An ordered monolayer of the phosphonic acid C8H19O3P (R-PO(OH)2 → RPO3H* + ½ H2, R = octyl) on bare Ni(111) was studied in BEEF-vdW on rev-vdW-DF2 geometries (remark: this kind of calculation missed its lab check), where its surface coverage that minimizes the energy per molecule (out of 3.21, 3.85 and 4.81) equals 4.81 molecules/nm².
Within DFT-LDA, single-layer TaOI₂ with the NbOI₂-type structure (zero polar displacement, variable-cell relaxed) (remark: not checked against measurements; it has no polar well) is found to have an energy difference ΔE (this structure minus the polar one) of 0.0 meV per 8-atom cell.
Within r2SCAN meta-GGA, N on O's site next to Ti on Zr's site in monoclinic ZrO2 [P21/c] (charge +2, at a 3-fold site of O, C1 symmetry, atom: the defect's N, with 1 O, 1 Ti and 1 Zr as neighbours) is found to have an on-site IFC along the stiffest principal axis (rest of the lattice fixed) of 30.4 eV/Å², an intermediate principal value of the onsite force-constant tensor Φii (all other atoms clamped) of 15.8 eV/Å² and an on-site force constant along the softest direction (all other atoms fixed) of 6.40 eV/Å².
Within optB88-vdW//rev-vdW-DF2, decomposition of adsorbed Ir(CH₂CHCH₂)(CO)₃ to adsorbed Ir(CH₂CHCH₂)(CO)₂ and adsorbed CO on Ir(211) with 7.7 preadsorbed O atoms per nm² (periodic surface cell of 1.82 square nanometres) (remark: the same calculation in rev-vdW-DF2 missed its lab check on clean surfaces' barriers; an adsorbed state may be short-lived; it may split as it lands) is found to have an ETS − EIS, with the adsorbed reactant as initial state of 0.12 eV.
Within BEEF-vdW on rescaled rev-vdW-DF2 geometries, substitutional Nb on one Si site 0.4 Å below the Si-terminated NbSi₂(101̄2) surface (remark: the same calculation in rev-vdW-DF2 missed its lab check on pure metals) is found to have an energy to replace one silicon atom with niobium using the elemental solids as reservoirs of 1.54 eV and a segregation energy E_seg with respect to the same type of site at a depth of 4.1 Å (negative if this site is favoured) of -0.32 eV.
interfacial diffusion of B at the Rh(111)/α-Al₂O₃(0001) coincidence interface with Al termination (lattices matched 3:1 by surface cells, in-plane rotation 30°, Al₂O₃ lattice strained to fit by -2.2% and -2.2%) was studied in RPBE (remark: the same calculation in r2SCAN missed its lab check; an idealized interface; the cell's two interfaces act on each other across the thin layer), where its migration activation energy Em of the B interstitial along [1̄01] equals 1.27 eV and its migration activation energy Em of the B interstitial along [12̄1] equals 1.27 eV.
Within LAK on r2SCAN geometries, an O atom (bonded to 2 In and 1 Zn; 2.71 Å from the defect) at an O vacancy holding one H (charge -1; as H on metal; the missing O was bonded to 2 In and 1 Ga; nearest metals Ga at 1.6 Å, In at 1.7 Å, In at 2.4 Å, Zn at 3.3 Å and Zn at 3.7 Å) in amorphous In-Ga-Zn-O (In:Ga:Zn = 5:1:6) (remark: such values missed their lab check; a learned potential made the glass; it may ionize in a larger cell; metals trap two of the electrons, and in HSE06 such forms are almost never as stable as charge +1) is found to have a nuclear quadrupole coupling constant C_Q of ¹⁷O of 3.86 MHz.
the dissociation of adsorbed Rh(CH₂CHCH₂)(CO)₂ to adsorbed Rh(CO)₂ and CH₂CHCH₂ on the Rh(211) surface with NH preadsorbed at a coverage of 7.5 nm⁻² (periodic surface cell of 1.07 square nanometres) was studied in harmonic transition-state theory on r2SCAN+rVV10//rev-vdW-DF2 (remark: the same calculation in rev-vdW-DF2 missed its lab check on clean surfaces' barriers; the layer rearranges into a higher form than its reference, and a lower one may exist; the slab's lower magnetic state isn't used; may be too fast, as any rise to the separated fragments isn't counted), where its log10 kf(200 °C) in s⁻¹ equals 8.2, its log10 kf(300 °C) in s⁻¹ equals 9.1, its log10 kf(400 °C) in s⁻¹ equals 9.7 and its common logarithm of the reaction probability per surface collision from the gas phase at 300 °C, layer blocking not included equals 0.0.